Computed values

Crystal; Space group; Functional; Formation energy from the elements [eV atom⁻¹]
ZnAl2SnP4; I-42m; r2SCAN meta-GGA; -0.51
Sr4Ga8Ge15; R3; r²SCAN+rVV10; -0.33
Cs6ZnTl6Sn6; R-3; DFT (PBEsol); -0.20
SrLa2Si2S2; No. 166; r2SCAN meta-GGA; -1.72